Calculations on ordered Al$_{0.625}$In$_{0.125}$Ga$_{0.25}$Sb$_{0.25}$As$_{0.75}$ (Pm) (-1% [010] uniaxial strain) with r2SCAN+rVV10 yield a direction-averaged hole mass m$_h$ (harmonic mean) of 0.292 m0.

With GGA-PBEsol, we obtain for Ga4Al2P5Sb (Cm) (-1.6% biaxial strain in the (010) plane) a direction-averaged hole mass m$_h$ (harmonic mean) of 0.204 m0, an energy difference ΔE with respect to the unstrained lattice of 6.003 meV atom⁻¹ and an average in-plane stress (σ$_{xx}$ + σ$_{yy}$)/2 (tensile > 0) of -2.730 GPa.

With GGA-PBE, we obtain for BiHfLiO$_6$Sr (F$\bar{4}$3m) (remark: doubtful) a direction-averaged hole mass m$_h$ (harmonic mean) of 1.496 m0.

With GGA-PBEsol, we obtain for the titanium oxide TiO$_2$ (Fd$\bar{3}$m) (at 4.5 GPa) (remark: doubtful) a direction-averaged hole mass m$_h$ (harmonic mean) of 1.269 m0. In experiments on TiO2 (anatase, I41/amd) at ambient pressure, the hole mass is 0.8 m_e (298 K).

Calculations on YInAlN3 (P21) with GGA-PBE yield a direction-averaged hole mass m$_h$ (harmonic mean) of 1.882 m0.

With GGA-PBE, we obtain for CsSnClI2 (Pmmm) (-1% uniaxial strain along [010]) a direction-averaged hole mass m$_h$ (harmonic mean) of 0.377 m0.

With GGA-PBE, we obtain for Pb5Zr3Hf2O15 (R3m) (remark: doubtful) a direction-averaged hole mass m$_h$ (harmonic mean) of 0.944 m0.

Calculations on open-framework Si (Si24) (at 2 GPa) with GLLB-SC yield a direction-averaged hole mass m$_h$ (harmonic mean) of 0.316 m0. As measured, Si (Fd-3m) at ambient pressure has a hole mass of 0.49 m_e (300 K).

With r²SCAN, we obtain for the calcium cadmium beryllium sulfide CaCdBe$_6$S$_8$ (P$\bar{4}$2m) a direction-averaged hole mass m$_h$ (harmonic mean) of 0.967 m0.

With GGA-PBEsol, we obtain for the gallium selenide Ga$_2$Se$_3$ (P6$_1$22) (at 4.5 GPa) a direction-averaged hole mass m$_h$ (harmonic mean) of 0.515 m0.

Calculations on the indium gallium aluminum arsenide InGa$_3$Al$_2$As$_6$ (P3m1) (+0.5% (11$\bar{2}$0) biaxial strain) with GGA-PBEsol (remark: doubtful: the gap is so narrow that the bands may be inverted) yield a direction-averaged hole mass m$_h$ (harmonic mean) of 0.110 m0.

Calculations on ordered InGa$_{0.5}$Al$_{0.5}$S$_3$ (P$\bar{6}$m2) with GGA-PBE yield a direction-averaged hole mass m$_h$ (harmonic mean) of 1.006 m0.